DFT results

GeSi5 (space group P3m1), Al substituting for Ge (site 2 of 2), 1 in 6 | PBE | lattice constant a 3.909 angstrom | lattice parameter c 19.13 angstrom | mean dopant-site bond length (CN = 4) 2.435 angstrom | relative change in volume per atom 0.344 %